Computed values

hydroxylated monoclinic ZrO2(-111) surface (4.5 bridging OH/nm²), C atom (in C6H5S; bonded to H and 2 C; one of 5 alike) of reacted PhSH (split into C6H5S (on Zr) and H (on O)), surface coverage 0.75 nm⁻²
functional: PBEsol ΔSCF on r²SCAN+rVV10 geometries
remark: its lab check passed, but had no case like this; other products may be lower
C 1s binding energy (referenced to the vacuum level of the adsorbate-free surface, calibrated to one measured line): 288.95 eV

clean CoSi2(111) with the surface stacking sequence Si/Co/Si, C atom (bonded to F, and to 3 Si of the surface) of intact adsorbed CF, surface coverage 0.91 nm⁻²
functional: r²SCAN ΔSCF on r²SCAN+rVV10 geometries
remark: its lab check passed, but had no case like this; at best metastable, as a reacted form is lower; a bond of the surface opens
Fermi-referenced C 1s XPS binding energy calibrated to a single measured peak: 284.58 eV